Mg3Be4ON4 [R-3m] / r2SCAN / formation energy -1.50 eV per atom
Cr4AlB4 [Immm] / r2SCAN / volume 8.8 Å³ per atom
SrCoMoN3 [P2_1] / r2SCAN / net magnetic moment 0.33 μB per atom
Sr2Sc2O5 [Pbam] / r2SCAN / volume 14.3 Å³ per atom
Nb2HgZn2Al2Si2 [Cmcm] / r2SCAN / volume 16.2 Å³ per atom
CaNb18O45 [C2/m] / r2SCAN / volume 13.8 Å³ per atom
UNb3 [P2_1/m] / r2SCAN / density 11.63 g/cm³ / energy above competing phases 14 meV/atom / cohesive energy 6.18 eV/atom / states at Fermi level 1.50 per eV per atom
CoCuGa2 [Fm-3m] / r2SCAN / formation energy -0.04 eV per atom
aragonite (CaCO3), (102) surface plane / r2SCAN / ionization potential 5.88 eV
PdCrSe3 [P-31m] / HSE06+D3 / volume 18.6 Å³ per atom
NiAl3O5 [Pmmm], double counting: following, bands: r2scan, kelvin: 600 / r2SCAN+DMFT at 600 K, paramagnetic / gap of the paramagnet by DMFT 1.5 eV / paramagnet's largest lasting local moment along one axis by DMFT 1.02 μB / largest instantaneous local moment along one axis by DMFT 1.13 μB
Li2Fe2Os2O9 [P-3c1] / r2SCAN / largest atomic moment 3.66 μB / magnetisation 0.00 T
MnFe3In3GaO12 [P63/mmc] / r2SCAN+U / formation energy -1.85 eV per atom
Sc4Mg3Ag3 [P4/nmm] / r2SCAN / volume 20.9 Å³ per atom
Y2O2(CN2) [Fmmm] / r2SCAN / density 4.41 g/cm³ / energy above competing phases 76 meV/atom / cohesive energy 6.77 eV/atom
HfMn [Pm-3m] / r2SCAN / net magnetic moment 1.19 μB per atom